At the r²SCAN level, the Ag-Cl pair (Ag on Cu's site and Cl on Cu's site) in Cu (Fm-3m) (108-site supercell) (remark: not checked against measurements; only an order of magnitude, with no vibrational entropy) shows a log10 of the equilibrium association constant K = [XY]/([X][Y]) in dilute solution at 100 °C (pair and free-solute concentrations per host atom) of 2.7 and a log10 of the equilibrium association constant K = [XY]/([X][Y]) in dilute solution at 400 °C (pair and free-solute concentrations per host atom) of 2.1.
According to PBEsol on rescaled r2SCAN geometries, the Al_Rh + O_i defect complex in Rh (Fm-3m) (108-site supercell) (remark: not checked against measurements; the interaction reaches far, so further shells and periodic images may matter; only an order of magnitude, with no vibrational entropy) has a log10 of the equilibrium association constant K = [XY]/([X][Y]) in dilute solution at 100 °C (pair and free-solute concentrations per host atom) of 12.2 and a log10 of the equilibrium association constant K = [XY]/([X][Y]) in dilute solution at 400 °C (pair and free-solute concentrations per host atom) of 7.0.
According to r²SCAN, the Ti-O pair (Ti on Al's site and interstitial O) in CuAl2 (I4/mcm) (θ phase structure, 96-site supercell) (remark: not checked against measurements; the interaction reaches far, so further shells and periodic images may matter; only an order of magnitude, with no vibrational entropy) has a log10 of the equilibrium association constant K = [XY]/([X][Y]) in dilute solution at 100 °C (pair and free-solute concentrations per host atom) of 2.0 and a log10 of the equilibrium association constant K = [XY]/([X][Y]) in dilute solution at 400 °C (pair and free-solute concentrations per host atom) of 1.5.
At the PBEsol on rescaled r2SCAN geometries level, the C_i-N_i defect pair in Ir (Fm-3m) (108-site supercell) (remark: not checked against measurements; may not be converged with the cell's size; only an order of magnitude, with no vibrational entropy) shows a log10 of the equilibrium association constant K = [XY]/([X][Y]) in dilute solution at 100 °C (pair and free-solute concentrations per host atom) of 1.7 and a log10 of the equilibrium association constant K = [XY]/([X][Y]) in dilute solution at 400 °C (pair and free-solute concentrations per host atom) of 1.4.
According to PBEsol on rescaled r2SCAN geometries, the Ti_Al + N_i defect complex in Al (Fm-3m) (108-site supercell) (remark: not checked against measurements; takes r2SCAN's k-mesh correction, which is too large for this functional; the interaction reaches far, so further shells and periodic images may matter; only an order of magnitude, with no vibrational entropy) has a log10 of the equilibrium association constant K = [XY]/([X][Y]) in dilute solution at 100 °C (pair and free-solute concentrations per host atom) of 3.0 and a log10 of the equilibrium association constant K = [XY]/([X][Y]) in dilute solution at 400 °C (pair and free-solute concentrations per host atom) of 2.1.